Simulation summary

Ti3TaN (titanium tantalum nitride) [Pm-3m, No. 221], (100) surface
functional: r2SCAN
adsorption energy of whole H2O in r2SCAN: -0.88 eV

intermetallic Ta4Mo3Fe [Pmmm, No. 47], (001) surface
functional: r2SCAN
adsorption energy of whole H2O in r2SCAN: -0.80 eV

Dy4AsTe3 [Cmmm], (201) surface
functional: r2SCAN
adsorption energy of whole H2O in r2SCAN: -0.83 eV

Ti2C [Fd-3m], (100) surface
functional: r2SCAN
adsorption energy of whole H2O in r2SCAN: -0.74 eV